{"formula": "gas-phase reaction CH3CH(CH3)NHCCH → CH3CHNHCCH + CH3", "xc": "r²SCAN-D4//PBE0-D3(BJ)", "remark": "not checked against measurements", "enthalpy change for the reaction at 298 K [kJ mol⁻¹]": 311.5}
{"formula": "gas-phase reaction Zn(NEt2)2 + NH3 → Zn(NH2)(NEt2) + HNEt2", "xc": "CCSD(T)//PBE0-D3(BJ)", "remark": "not checked against measurements", "ΔH(298 K) of reaction [kJ mol⁻¹]": 10.6}
{"formula": "the gas-phase reaction tmeda → CH3N(CH3)CHCH2 + HN(CH3)2", "case": "tmeda: tetramethylethylenediamine", "xc": "ωB97M(2)//PBE0-D3(BJ)", "remark": "not checked against measurements", "enthalpy change for the reaction at 298 K [kJ mol⁻¹]": 55.0}
{"formula": "silyl-transfer reaction ScBr₃ + Si₂H₆ → Sc(SiH₃)Br₂ + SiH₃Br in the gas phase", "xc": "ωB97M-V//ωB97X-D3(BJ)", "remark": "not checked against measurements", "molar reaction enthalpy ΔrH at T = 298 K [kJ mol⁻¹]": 131.5, "ΔG of reaction at 100 °C and 1 bar [kJ mol⁻¹]": 123.0, "ΔG of reaction at 200 °C and 1 bar [kJ mol⁻¹]": 121.0, "ΔG of reaction at 300 °C and 1 bar [kJ mol⁻¹]": 119.1, "ΔG of reaction at 400 °C and 1 bar [kJ mol⁻¹]": 117.3}